First-principles data

## Ba2AuAg3Ge4 (space group P-4m2)
PET-OMAD-S (machine-learned potential) results
C44: 22.00 GPa
Poisson's ratio (Voigt–Reuss–Hill average): 0.340
longitudinal sound velocity v_l (polycrystalline): 3.458 km/s
isotropic aggregate V_S: 1.704 km/s
Debye temperature from elastic wave velocities: 202.5 K

## Ba2Pt2Pd2Sb3 (space group I-4m2)
PET-MAD-S 1.6 (machine-learned potential) results
C44: 25.69 GPa
Poisson's ratio (Voigt–Reuss–Hill average): 0.347
longitudinal sound velocity v_l (polycrystalline): 3.610 km/s
isotropic aggregate V_S: 1.748 km/s
Debye temperature from elastic wave velocities: 198.5 K

## RuPt4Ni3 (space group I4/mmm)
MACE-MPA-0 (machine-learned potential) results
C44: 119.8 GPa
Poisson's ratio (Voigt–Reuss–Hill average): 0.323
longitudinal sound velocity v_l (polycrystalline): 4.819 km/s
isotropic aggregate V_S: 2.462 km/s
Debye temperature from elastic wave velocities: 342.6 K

## Hf3Ni4 (space group I4/mmm)
MACE-MPA-0 (machine-learned potential) results
C44: 62.00 GPa
Poisson's ratio (Voigt–Reuss–Hill average): 0.304
longitudinal sound velocity v_l (polycrystalline): 4.138 km/s
isotropic aggregate V_S: 2.195 km/s
Debye temperature from elastic wave velocities: 292.5 K

## Sn9Si2C (space group P3m1)
MACE-MPA-0 (machine-learned potential) results
C44: 15.14 GPa
Poisson's ratio (Voigt–Reuss–Hill average): 0.344
Vickers hardness H_V from an empirical formula: 2.425 GPa
longitudinal sound velocity v_l (polycrystalline): 3.552 km/s
isotropic aggregate V_S: 1.734 km/s
Debye temperature from elastic wave velocities: 187.8 K

## Cu3NbS4 (space group I-42m)
PET-OMAD-S (machine-learned potential) results
C44: 19.88 GPa
Poisson's ratio (Voigt–Reuss–Hill average): 0.415
longitudinal sound velocity v_l (polycrystalline): 4.910 km/s
isotropic aggregate V_S: 1.873 km/s
Debye temperature from elastic wave velocities: 241.1 K

## PtNi15 (space group P-6m2)
SevenNet-l3i5 (machine-learned potential) results
C44: 60.45 GPa
Poisson's ratio (Voigt–Reuss–Hill average): 0.347
longitudinal sound velocity v_l (polycrystalline): 5.626 km/s
isotropic aggregate V_S: 2.721 km/s
Debye temperature from elastic wave velocities: 407.3 K

## Mg2ScCd (space group I4/mmm)
PET-OMat-S (machine-learned potential) results
C44: 41.40 GPa
Poisson's ratio (Voigt–Reuss–Hill average): 0.296
longitudinal sound velocity v_l (polycrystalline): 4.460 km/s
isotropic aggregate V_S: 2.400 km/s
Debye temperature from elastic wave velocities: 284.2 K

## Mn3HgS2Se2 (space group R3m)
SevenNet-0 (machine-learned potential) results
C44: 10.96 GPa
Poisson's ratio (Voigt–Reuss–Hill average): 0.389
longitudinal sound velocity v_l (polycrystalline): 3.796 km/s
isotropic aggregate V_S: 1.619 km/s
Debye temperature from elastic wave velocities: 185.1 K

## Ga4SbN3 (space group P63mc)
r²SCAN results
C44: 61.56 GPa
Poisson's ratio (Voigt–Reuss–Hill average): 0.306
longitudinal sound velocity v_l (polycrystalline): 5.527 km/s
isotropic aggregate V_S: 2.923 km/s
Debye temperature from elastic wave velocities: 394.4 K

## Na2ThSb2 (space group P-3m1)
MACE-MPA-0 (machine-learned potential) results
C44: 20.98 GPa
Poisson's ratio (Voigt–Reuss–Hill average): 0.296
longitudinal sound velocity v_l (polycrystalline): 3.508 km/s
isotropic aggregate V_S: 1.888 km/s
Debye temperature from elastic wave velocities: 197.9 K

## Ag4ZrTe4 (space group I-42m)
PET-OMat-S (machine-learned potential) results
C44: 14.53 GPa
Poisson's ratio (Voigt–Reuss–Hill average): 0.316
longitudinal sound velocity v_l (polycrystalline): 2.914 km/s
isotropic aggregate V_S: 1.510 km/s
Debye temperature from elastic wave velocities: 160.2 K